Calculated properties

orthorhombic WTe2 (tungsten ditelluride) in Pmn21 by MS2 → W spin moment 0.00 μ_B